Computed values

Formula, Symmetry, Case, Method, Average nearest-neighbor outward relaxation at the defect site [Å], Largest displacement of a host atom [Å]
CsLaS2, "R-3m, No. 166", "neutral v_S center, +2% biaxial strain in the (0001) plane of the ordered structure, 28-atom supercell", PBEsol, 0.174, 0.175